## CsHg$_4$Bi$_3$ (P4/mmm)
TASK results
remark: doubtful
density of electronic states g(E) within roughly 0.2 eV on either side of the Fermi level: 0.381 states/eV per atom